Computed values

| Crystal | System | Method | Remark | Integrated IR absorption intensity per cell, polarised along the surface normal [km/mol] |
|---|---|---|---|---|
| OH-terminated amorphous SiO2 (4.1 OH nm⁻²) | band of the twist of CH2 bonded to C and N (mixed with the wag of CH2 bonded to C and N; one mode per cell) at the reacting site after the step (O)2Hf(NEtMe)2* + H2O → (O)2Hf(NEtMe)(OH)* + HNEtMe (earlier: Hf(NEtMe)4 binds at O-H and loses NEtMe as HNEtMe, then the grafted group loses NEtMe as HNEtMe to another O-H), 1.5 nm² per periodic cell | r2SCAN+rVV10 | not checked against measurements; one small patch, and a learned potential made the glass; the product may have lower forms | 2.3 |